DFT results

D019 Ti3Ga [P63/mmc] by optB88-vdW -> ΔH$_{f}$ -0.32 eV/atom
Au3Cu3Sn2 [R-3m] by GGA-PBE -> ΔH$_{f}$ 0.03 eV/atom
Hf$_{2}$PbCaO$_{6}$ [P4/mmm] by DFT-LDA -> ΔH$_{f}$ -3.28 eV/atom
Sn$_{2}$CuPd [P$\bar{3}$m1] by GGA-PBEsol -> ΔH$_{f}$ -0.32 eV/atom
PdFeMn [Fmm2] by MACE-MPA-0 (machine-learned potential) -> ΔH$_{f}$ 0.01 eV/atom
NbHfN$_{2}$ [Cm] by r²SCAN -> ΔH$_{f}$ -1.61 eV/atom
Ge$_{3}$Si$_{2}$C [Cm] by PBE+rVV10L (remark: doubtful: it includes the strain energy of another functional's geometry) -> ΔH$_{f}$ 0.39 eV/atom
HfTiSe6, sheet by GGA-PBE (remark: doubtful: it includes the strain energy of another functional's geometry) -> ΔH$_{f}$ -0.90 eV/atom
zirconium germanate [P4/mmm] by MACE-MPA-0 (machine-learned potential) -> ΔH$_{f}$ -2.27 eV/atom
Na$_{2}$Cs$_{2}$PBr [P4mm] by PET-MAD-S 1.6 (machine-learned potential) -> ΔH$_{f}$ -0.95 eV/atom
V3Se4 [C2/m], spins ferromagnetic by GGA-PBE (remark: doubtful: it includes the strain energy of another functional's geometry) -> ΔH$_{f}$ -0.71 eV/atom
Hg$_{2}$Ti$_{3}$Zr$_{3}$ [R32] by DFT-LDA -> ΔH$_{f}$ -0.24 eV/atom
CrTiNa$_{2}$O$_{6}$ [P4/mmm] by WC -> ΔH$_{f}$ -2.26 eV/atom
Li$_{6}$SiWS$_{8}$ [P$\bar{4}$2m] by PET-MAD-S 1.6 (machine-learned potential) -> ΔH$_{f}$ -1.12 eV/atom
TiSnS2Se2, sheet by GGA-PBE -> ΔH$_{f}$ -0.72 eV/atom
Zn$_{2}$NCl [P$\bar{4}$m2] by GGA-PBEsol -> ΔH$_{f}$ -0.15 eV/atom
Si3C2Ge [Cm] by r²SCAN -> ΔH$_{f}$ 0.16 eV/atom
ScGe$_{2}$SbS$_{5}$ [P3m1] by PET-MAD-S 1.6 (machine-learned potential) (remark: doubtful: it includes the strain energy of another functional's geometry) -> ΔH$_{f}$ -0.75 eV/atom
Zn$_{3}$Mg$_{2}$O$_{5}$ [R3m] by PBEsol+D3(BJ) (remark: doubtful: it includes the strain energy of another functional's geometry) -> ΔH$_{f}$ -1.96 eV/atom
Fe2CoGa [P4/mmm] by GGA-PBE -> ΔH$_{f}$ -0.12 eV/atom
Pb4SSe2Te [P3m1] by GGA-PBE (remark: doubtful: it includes the strain energy of another functional's geometry) -> ΔH$_{f}$ -0.40 eV/atom
CdSn2As2 [R-3m] by PBE+D3 (remark: doubtful: it includes the strain energy of another functional's geometry) -> ΔH$_{f}$ -0.10 eV/atom
CuLiF$_{2}$ [P4/mmm] by GGA-PBEsol (remark: doubtful: it relaxed to a cell whose proportions differ from the given one's by over 8%) -> ΔH$_{f}$ -1.89 eV/atom
lithium indium diselenide [I4/mcm] by DFT-LDA -> ΔH$_{f}$ -0.71 eV/atom
CoSc$_{3}$BC$_{3}$ [Cm] by revTPSS (remark: doubtful: it includes the strain energy of another functional's geometry) -> ΔH$_{f}$ -0.54 eV/atom
TiTaN$_{2}$ [Cm] by r²SCAN -> ΔH$_{f}$ -1.17 eV/atom
PbRu2SnO6 [R3] by rSCAN (remark: doubtful: it includes the strain energy of another functional's geometry) -> ΔH$_{f}$ -1.12 eV/atom
NiCoRu$_{2}$ [R$\bar{3}$m] by revPBE (remark: doubtful: it includes the strain energy of another functional's geometry) -> ΔH$_{f}$ 0.21 eV/atom
cubic hafnium oxide [Fm$\bar{3}$m] by r²SCAN -> ΔH$_{f}$ -3.72 eV/atom [measured: HfO2 (phase not stated): formation enthalpy = -273.6 kcal/mol (298.15 K, combustion calorimetry)]
BiSbSe$_{2}$ [P3m1] by PBE+D3 (remark: doubtful: it includes the strain energy of another functional's geometry) -> ΔH$_{f}$ -0.27 eV/atom
InAlO3 [R3m] by TPSS -> ΔH$_{f}$ -2.01 eV/atom
ZnS$_{3}$ [P$\bar{4}$m2] by PET-OMat-S (machine-learned potential) -> ΔH$_{f}$ 0.00 eV/atom